Crystal, System, Functional, Remark, C_Q(⁶⁷Zn) [MHz]
non-crystalline In-Zn oxide of metal composition In:Zn = 1:2, "Zn atom (bonded to 4 O; 2.43 Å from the defect) at interstitial H (charge -1; as a hydroxyl; nearest metals Zn at 2.3 Å, Zn at 2.4 Å, In at 2.8 Å, Zn at 3.0 Å and In at 3.0 Å)", HSE06 on r2SCAN geometries, "such values missed their lab check; a learned potential made the glass; it may ionize in a larger cell; metals trap two of the electrons, and in HSE06 such forms are almost never as stable as charge +1", 19.2
non-crystalline Ga-Zn oxide of metal composition Ga:Zn = 1:5, "Zn atom (bonded to 4 O; 3.70 Å from the defect) at an O vacancy (charge 0; the missing O was bonded to 1 Ga and 2 Zn; nearest metals Ga at 1.5 Å, Zn at 1.5 Å, Zn at 1.8 Å, Ga at 3.1 Å and Zn at 3.2 Å)", LAK on r2SCAN geometries, such values missed their lab check; a learned potential made the glass, 32.0
non-crystalline Ga-Zn oxide of metal composition Ga:Zn = 1:1, "Zn atom (bonded to 5 O at 1.96 to 2.21 Å), quenched sample no. 3, free of defects", HSE06 on r2SCAN geometries, such values missed their lab check; a learned potential made the glass, -13.3
non-crystalline Ga-Zn oxide of metal composition Ga:Zn = 1:2, "Zn atom (bonded to 4 O at 1.94 to 2.02 Å) (the lower in coupling of 2 such), quenched sample no. 7, free of defects", HSE06 on r2SCAN geometries, such values missed their lab check; a learned potential made the glass, -14.5